Relaxed structures from a DFT study of Pt at the Σ5 (210)[001] symmetric tilt grain boundary in fcc Ir

They can include metastable forms and reference structures, such as a clean host or a free molecule. Learned potentials proposed many of the starting structures, and made any amorphous part.

A slab (Ir149Pt), relaxed in r2SCAN with the first 25 atoms held:
150
Lattice="9.6125 4.2988 0 0 8.5976 0 0 0 38" pbc="T T F"
Ir 3.841 2.992 17.566
Ir 1.919 7.29 17.566
Ir 5.764 7.291 17.566
Ir 9.609 7.291 17.566
Ir 7.686 11.589 17.566
Ir 1.919 4.738 18.228
Ir 5.764 4.738 18.228
Ir 9.609 4.738 18.228
Ir 3.841 9.037 18.228
Ir 7.686 9.037 18.228
Ir 1.919 2.225 19.44
Ir 3.841 6.523 19.44
Ir 7.686 6.523 19.44
Ir 5.764 10.822 19.44
Ir 9.609 10.822 19.44
Ir 1.919 4.814 20.633
Ir 5.764 4.814 20.633
Ir 9.609 4.814 20.633
Ir 3.841 9.113 20.633
Ir 7.686 9.113 20.633
Ir 3.841 3.043 21.301
Ir 1.919 7.341 21.301
Ir 5.764 7.341 21.301
Ir 9.609 7.341 21.301
Ir 7.686 11.64 21.301
Ir 0.024 2.094 6.53
Ir 1.908 6.406 6.513
Ir 5.782 6.405 6.512
Ir 7.665 10.692 6.53
Ir 0.012 8.127 7.244
Ir 7.674 8.127 7.244
Ir 1.868 3.829 7.278
Ir 5.819 3.827 7.28
Ir 3.844 8.062 7.304
Ir 1.971 1.246 7.987
Ir 3.845 5.473 7.962
Ir 7.692 5.525 7.998
Ir 5.715 9.843 7.984
Ir 9.607 9.823 7.997
Ir 3.843 2.988 8.867
Ir 1.92 7.302 8.937
Ir 5.768 7.302 8.937
Ir 9.59 7.29 8.932
Ir 7.71 11.589 8.932
Ir 0.005 0.423 9.807
Ir 1.927 4.717 9.806
Ir 5.758 4.717 9.807
Ir 3.843 9.038 9.781
Ir 7.681 9.021 9.808
Ir 1.928 2.123 10.6
Ir 3.843 6.416 10.615
Ir 7.692 6.422 10.622
Ir 5.759 10.721 10.599
Ir 9.607 10.721 10.622
Ir 3.842 3.842 11.497
Ir 7.696 3.848 11.483
Ir 1.923 8.141 11.491
Ir 5.762 8.14 11.491
Ir 9.601 8.147 11.483
Ir 0 1.262 12.375
Ir 1.915 5.555 12.363
Ir 5.769 5.555 12.364
Ir 3.842 9.861 12.366
Ir 7.684 9.86 12.374
Ir 1.915 2.971 13.165
Ir 5.77 2.97 13.165
Ir -0.001 7.269 13.176
Ir 3.842 7.272 13.172
Ir 7.685 7.27 13.176
Ir 3.842 4.689 14.065
Ir 7.687 4.696 14.086
Ir 1.92 8.997 14.085
Ir 5.764 8.998 14.085
Ir 9.61 8.995 14.086
Ir 3.842 2.114 14.946
Ir 1.919 6.415 14.942
Ir 5.765 6.415 14.942
Ir 9.609 6.416 14.941
Ir 7.687 10.715 14.941
Ir 1.921 3.82 15.75
Ir 5.763 3.82 15.75
Ir 3.843 8.113 15.75
Ir 7.686 8.116 15.752
Ir 9.611 12.414 15.753
Ir 3.841 5.565 16.645
Ir 1.919 1.273 16.657
Ir 7.686 5.569 16.656
Ir 5.763 9.87 16.657
Ir 9.608 9.868 16.656
Ir 1.919 1.322 22.218
Ir 3.841 5.628 22.203
Ir 7.686 5.623 22.217
Ir 5.763 9.919 22.218
Ir 9.608 9.922 22.217
Ir 1.919 3.882 23.098
Ir 5.766 3.882 23.099
Ir 3.842 8.187 23.098
Ir 7.687 8.183 23.099
Ir 9.61 12.482 23.1
Ir 3.841 2.182 23.918
Ir 1.92 6.479 23.915
Ir 5.762 6.479 23.915
Ir 9.608 6.48 23.914
Ir 7.687 10.779 23.914
Ir 3.842 4.758 24.781
Ir 7.687 4.752 24.796
Ir 1.919 9.05 24.8
Ir 5.766 9.05 24.8
Ir 9.61 9.051 24.796
Ir 1.923 3.037 25.67
Ir 5.759 3.037 25.67
Ir 3.841 7.335 25.674
Ir 7.687 7.338 25.68
Ir 9.608 11.636 25.681
Ir 1.927 5.632 26.488
Ir 5.758 5.632 26.489
Ir 9.605 5.628 26.5
Ir 3.842 9.921 26.499
Ir 7.691 9.927 26.5
Ir 0.001 3.906 27.373
Ir 3.842 3.908 27.388
Ir 7.683 3.906 27.373
Ir 1.918 8.209 27.384
Ir 5.766 8.209 27.384
Ir 1.915 2.203 28.219
Ir 0.003 6.499 28.224
Ir 3.843 6.509 28.233
Ir 7.684 6.5 28.223
Ir 5.772 10.801 28.219
Ir 1.914 4.804 29.063
Ir 5.771 4.804 29.063
Ir 9.606 4.788 29.076
Ir 3.841 9.076 29.058
Ir 7.69 9.088 29.076
Ir 3.844 3.04 29.896
Ir 0.004 3.026 30.002
Ir 1.921 7.314 30.014
Ir 5.767 7.314 30.014
Ir 7.683 11.624 30.003
Ir 1.861 1.307 30.803
Ir 0.012 5.597 30.777
Ir 3.844 5.637 30.783
Ir 7.674 5.596 30.776
Ir 5.825 9.905 30.801
Ir 1.956 3.879 31.518
Ir 5.732 3.88 31.519
Ir 3.844 8.198 31.525
Ir 7.705 8.17 31.501
Ir 9.598 12.469 31.501
Pt 3.844 2.164 32.359

A slab (Ir149Pt), relaxed in r2SCAN with the first 25 atoms held:
150
Lattice="9.6125 4.2988 0 0 8.5976 0 0 0 38" pbc="T T F"
Ir 3.841 2.992 17.566
Ir 1.919 7.29 17.566
Ir 5.764 7.291 17.566
Ir 9.609 7.291 17.566
Ir 7.686 11.589 17.566
Ir 1.919 4.738 18.228
Ir 5.764 4.738 18.228
Ir 9.609 4.738 18.228
Ir 3.841 9.037 18.228
Ir 7.686 9.037 18.228
Ir 1.919 2.225 19.44
Ir 3.841 6.523 19.44
Ir 7.686 6.523 19.44
Ir 5.764 10.822 19.44
Ir 9.609 10.822 19.44
Ir 1.919 4.814 20.633
Ir 5.764 4.814 20.633
Ir 9.609 4.814 20.633
Ir 3.841 9.113 20.633
Ir 7.686 9.113 20.633
Ir 3.841 3.043 21.301
Ir 1.919 7.341 21.301
Ir 5.764 7.341 21.301
Ir 9.609 7.341 21.301
Ir 7.686 11.64 21.301
Pt 3.844 2.131 6.424
Ir 0.006 2.11 6.503
Ir 1.914 6.415 6.498
Ir 5.776 6.414 6.498
Ir 7.684 10.708 6.503
Ir 7.688 8.12 7.241
Ir 9.611 12.419 7.24
Ir 1.892 3.837 7.252
Ir 5.795 3.837 7.252
Ir 3.844 8.086 7.263
Ir 1.917 1.224 7.998
Ir 3.844 5.519 7.977
Ir 7.692 5.524 7.987
Ir 5.769 9.821 7.997
Ir 9.607 9.822 7.986
Ir 3.843 3.017 8.932
Ir 1.92 7.303 8.93
Ir 5.766 7.303 8.931
Ir 9.605 7.306 8.926
Ir 7.694 11.605 8.926
Ir 0.006 0.43 9.797
Ir 1.92 4.728 9.801
Ir 5.767 4.728 9.801
Ir 3.843 9.032 9.792
Ir 7.68 9.028 9.797
Ir 1.921 2.124 10.607
Ir 3.843 6.422 10.613
Ir 7.691 6.424 10.614
Ir 5.765 10.722 10.607
Ir 9.607 10.723 10.614
Ir 3.842 3.844 11.482
Ir 7.69 3.849 11.487
Ir 1.92 8.144 11.49
Ir 5.764 8.144 11.49
Ir 9.607 8.147 11.487
Ir 1.918 5.56 12.368
Ir 5.766 5.56 12.369
Ir 9.61 5.561 12.37
Ir 3.841 9.859 12.368
Ir 7.686 9.86 12.37
Ir 1.92 2.973 13.17
Ir 5.764 2.973 13.17
Ir 3.842 7.272 13.171
Ir 7.687 7.272 13.171
Ir 9.61 11.571 13.171
Ir 3.842 4.695 14.076
Ir 7.687 4.698 14.085
Ir 1.92 8.997 14.085
Ir 5.764 8.998 14.085
Ir 9.609 8.997 14.084
Ir 3.842 2.118 14.941
Ir 1.92 6.416 14.941
Ir 5.764 6.417 14.941
Ir 9.61 6.417 14.94
Ir 7.686 10.716 14.94
Ir 1.921 3.819 15.751
Ir 5.763 3.819 15.751
Ir 3.842 8.116 15.751
Ir 7.687 8.117 15.751
Ir 9.61 12.416 15.751
Ir 1.919 1.273 16.656
Ir 3.841 5.571 16.656
Ir 7.686 5.571 16.656
Ir 5.762 9.87 16.656
Ir 9.608 9.87 16.656
Ir 1.919 1.323 22.217
Ir 3.841 5.622 22.217
Ir 7.686 5.621 22.217
Ir 5.763 9.92 22.217
Ir 9.608 9.92 22.217
Ir 1.92 3.885 23.098
Ir 5.765 3.885 23.098
Ir 3.842 8.184 23.098
Ir 7.687 8.183 23.097
Ir 9.61 12.482 23.098
Ir 3.841 2.182 23.914
Ir 1.919 6.481 23.914
Ir 5.764 6.481 23.914
Ir 9.608 6.481 23.914
Ir 7.686 10.779 23.914
Ir 3.842 4.752 24.798
Ir 7.687 4.752 24.798
Ir 1.92 9.051 24.798
Ir 5.765 9.051 24.798
Ir 9.61 9.051 24.798
Ir 1.919 3.038 25.672
Ir 5.764 3.038 25.672
Ir 3.841 7.337 25.672
Ir 7.686 7.337 25.672
Ir 9.609 11.636 25.672
Ir 1.92 5.63 26.498
Ir 5.765 5.63 26.498
Ir 9.61 5.63 26.498
Ir 3.842 9.929 26.498
Ir 7.687 9.929 26.498
Ir 3.842 3.906 27.381
Ir 7.687 3.906 27.381
Ir 1.919 8.205 27.381
Ir 5.764 8.205 27.381
Ir 9.609 8.205 27.381
Ir 1.921 2.207 28.215
Ir 3.843 6.506 28.216
Ir 7.688 6.506 28.215
Ir 5.766 10.805 28.215
Ir 9.611 10.805 28.215
Ir 1.919 4.79 29.068
Ir 5.764 4.79 29.068
Ir 9.609 4.79 29.068
Ir 3.842 9.089 29.068
Ir 7.687 9.089 29.068
Ir -0.001 3.008 30.011
Ir 3.844 3.008 30.011
Ir 1.922 7.307 30.011
Ir 5.767 7.307 30.011
Ir 7.689 11.606 30.011
Ir 1.921 1.306 30.764
Ir 3.843 5.605 30.764
Ir 7.688 5.605 30.764
Ir 5.766 9.904 30.764
Ir 9.611 9.904 30.764
Ir 1.922 3.89 31.5
Ir 5.767 3.89 31.5
Ir 0 8.189 31.5
Ir 3.845 8.189 31.5
Ir 7.69 8.189 31.5
